Simulation summary

| compound | space group | theory | result |
|---|---|---|---|
| rhodochrosite (MnCO₃) | - | r²SCAN+U | density-of-states mass of conduction electrons 1.8 m₀; N_c at 300 K 5.9e+19 cm⁻³; E(next same-spin CB) − E(lowest CB) 0.21 eV; hole effective mass 3.8 m₀; valence-band density-of-states effective mass 8.3 m₀; valence-band effective DOS at 300 K 6e+20 cm⁻³ |
| GaSiO3 | P-31m | r2SCAN | density-of-states mass of conduction electrons 0.42 m₀; N_c at 300 K 6.9e+18 cm⁻³; energy separation to the next conduction band 1.92 eV; hole effective mass 0.66 m₀; valence-band density-of-states effective mass 0.89 m₀; valence-band effective DOS at 300 K 2.1e+19 cm⁻³ |
| Sr7CaIr2O12 | R32 | r2SCAN | density-of-states mass of conduction electrons 4.1 m₀; N_c at 300 K 2.1e+20 cm⁻³; E(next same-spin CB) − E(lowest CB) 0.01 eV; ΔE from CBM to opposite-spin CBM 2.68 eV; hole effective mass 2.6 m₀; valence-band density-of-states effective mass 3.5 m₀ |
| tetragonal Ca₆N₂Te₃ | I4/mmm | r²SCAN+rVV10 | density-of-states mass of conduction electrons 0.84 m₀; N_c at 300 K 1.9e+19 cm⁻³; energy separation to the next conduction band 0.00 eV; hole effective mass 1.0 m₀; valence-band density-of-states effective mass 2.4 m₀; valence-band effective DOS at 300 K 9.6e+19 cm⁻³ |